HSE06 hybrid DFT gives the (11-20) surface plane of CsY2TlSe4 (P-6m2, #187) (6.2 Å film) an EA of 2.15 eV.
HSE12s gives a freestanding sheet of MnS6F2 (C2/m, #12) (1 layer) (remark: not the ground state) an EA of 3.61 eV.
r2SCAN meta-GGA gives the (11-20) surface plane of CsYSnCl6 (P312, #149) (14.3 Å film) an EA of 2.48 eV.
r2SCAN meta-GGA predicts that the (001) surface plane of ZnAs2 (P2_1/c, #14) (3.9 Å film) has an EA of 4.60 eV.
HSE06 hybrid DFT predicts that the (11-20) surface of KNaHg2Br6 (R-3) (3.6 Å film) has an EA of 3.12 eV.
WC predicts that the (010) surface plane of Al2O3 (P2_1/c, #14) (18.0 Å film) has an EA of 4.19 eV. In experiments on Al2O3 (phase not stated), the electron affinity is 1.35 eV.
HLE17 gives a freestanding sheet of Hf2ZrTiSe8 (C2/m, #12) (3 layers) an EA of 6.62 eV.
DFT (PBEsol) predicts that the (10-10) surface of ScGaAl2O6 (P-3m1) (5.4 Å film) has an EA of 4.21 eV.
r2SCAN meta-GGA predicts that a freestanding sheet of CrSeI (Pmmn, #59) (2 layers) has an EA of 5.41 eV.
r2SCAN+D3(BJ)-ATM predicts that the (010) surface plane of Ca2AlBiO6 (P2_1/c, #14) (8.4 Å film) has an EA of 5.23 eV.
HSE12 predicts that the (001) surface of ZnO2 (Pa-3) (9.8 Å film) has an EA of 1.97 eV.
HSE06 hybrid DFT predicts that a freestanding sheet of In3SeF7 (remark: doubtful) has an EA of 4.04 eV.